First-principles data

Compound	Theory	Shortest interatomic distance to Zr at the equilibrium adsorption site (lowest in energy) [angstrom]	Height h at the preferred adsorption site, above the top atom of the clean surface [angstrom]	Absolute Hirshfeld spin moment of the adatom at its most stable site [μ_B]
a single Nb adatom on Zr(0001)	DFT (PBEsol)	2.58	1.79	1.10